Q: What does HISS give for a self-trapped hole center in the peroxide configuration (q = +2) in a-InGaZnO4 (quench rate 3 K ps⁻¹) (on atoms within a few Å of an O site at the top of the valence band, originally bonded to Ga at 1.86 Å, Zn at 1.88 Å, In at 2.10 Å, Zn at 2.15 Å, Fermi level at the conduction band minimum, against the perfect film) (remark: a learned potential made the glass; not checked against measurements, and a related check on crystals missed; one site in one model)?
A: The formation energy (charge +2) is 4.20 eV.

Task: estimate the RPBE//rev-vdW-DF2 result for RuO(tmm) adsorbed on Ru(10-11) (tmm: trimethylenemethane) (remark: the same calculation in rev-vdW-DF2 missed its lab check).
Answer: formation energy (against Ru(s), CH4(g), H2O(g) and H2(g)) 4.33 eV

Task: estimate the optB88-vdW//rev-vdW-DF2 result for cyclo[CH2CH2CH2CH2CH] adsorbed on Al/Ir-terminated IrAl(110) (remark: the same calculation in rev-vdW-DF2 missed its lab check).
Answer: formation energy (against CH4(g) and H2(g)) 3.56 eV

Q: What does HSE06 give for interstitial H near the Al2O3/Al0.25Ga0.75N(0001) interface (3.8 Å into the amorphous Al2O3 from interface 1, the Ga face, (0001), of Al0.25Ga0.75N against Al2O3, bonded to 1 O at charge +1, bonded to 2 Al at charge -1, Fermi level at the VBM of Al0.25Ga0.75N, against H2 molecules) (remark: one site in one model; its depth differs with its charge; not checked against measurements)?
A: The formation energy (charge +1) is -2.33 eV.

Task: estimate the RPBE//rev-vdW-DF2 result for CHCHCHCCHO adsorbed on the Cu(111) surface (remark: the same calculation in rev-vdW-DF2 missed its lab check).
Answer: formation energy (against CH4(g), H2O(g) and H2(g)) 9.21 eV

Q: What does r2SCAN give for F_O in a-In2O3 (fourfold oxygen site, In–O bonds of 2.12, 2.12, 2.18 and 2.25 Å before substitution, εF at the CBM, ½F2 and ½O2 as references) (remark: a learned potential made the glass; not checked against measurements; one site in one model)?
A: The formation energy (charge +1) is -1.34 eV.

Q: What does RPBE//rev-vdW-DF2 give for CH3CH2C* on Si-terminated t-MoSi2(112) (remark: the same calculation in rev-vdW-DF2 missed its lab check)?
A: The formation energy (against CH4(g) and H2(g)) is 2.83 eV.

Q: What does RPBE//rev-vdW-DF2 give for ring-C5 adsorbed on Mo(110) (ring-C5: a ring of bare carbon atoms) (remark: the same calculation in rev-vdW-DF2 missed its lab check)?
A: The formation energy (against CH4(g) and H2(g)) is 8.53 eV.

Q: What does RPBE//rev-vdW-DF2 give for Rh(cod)Cp adsorbed on Rh(111) precovered with 5.7 NH per nm² (1.57 nm² cell, cod: 1,5-cyclooctadiene) (remark: the same calculation in rev-vdW-DF2 missed its lab check on clean surfaces)?
A: The formation energy (against Rh(cod)Cp(g)) is 0.27 eV.

Task: estimate the r2SCAN result for N_O in amorphous In-Zn oxide (In:Zn = 1:3) (at an O site with original Zn–O bonds of 1.99 and 2.02 Å and In–O bonds of 2.13 and 2.30 Å, EF at the CBM, referenced to ½N2 and ½O2) (remark: a learned potential made the glass; not checked against measurements, and a related check on crystals missed; one site in one model; the holes would rather be in the valence band).
Answer: formation energy (charge +1) 5.86 eV

Q: What does rev-vdW-DF2 give for adsorbed CH3CH2CH2C on Si-terminated CoSi2(111) (remark: this method missed its lab check)?
A: The formation energy (against CH4(g) and H2(g)) is 3.49 eV.

Task: estimate the HSE06 (relaxed in HSE06) result for fluorine interstitial (F_i) in amorphous Ga-Zn oxide with Ga:Zn = 1:2 (site occupied as fluoride at defect charge -1, Zn cations 1.98, 2.09 and 2.13 Å from F, electron chemical potential at the CBM, ½F2 reference state) (remark: a learned potential made the glass; not checked against measurements; one site in one model; includes a lasting rearrangement of the glass).
Answer: formation energy (charge -1) -3.58 eV